Compound, Symmetry, Case, Functional, Conduction-band effective mass [m_e]
H8As2ClF, F-43m, -, WC, 0.37
Sc3Y2Ga2N7, R3m, at 3 GPa, r²SCAN, 0.39